Within RPBE ΔSCF on r2SCAN+rVV10 geometries, a surface Co atom (bonded to 9 Co, and to Al and Cl of the adsorbate; 0.1 Å above the adsorbate-free surface's top heavy atom) beside the adsorbed product of the step AlCl3 → AlCl2* + Cl* on clean Co(0001) (areal coverage of 1.19 per square nanometer) (remark: its lab check passed, but had no case like this; its calibration, in a metal, may not carry over; the product may have lower forms; about the mean of a spin-split line) is found to have an EB(Co 2p3/2) (EF = 0, calibrated to one experimental line) of 778.08 eV.